{"compound": "NaBeP(11-20) surface", "space_group": "P-6m2, no. 187", "system": "3.7 Å film", "method": "HSE06+BSE", "binding energy of the first direct exciton [eV]": 1.168}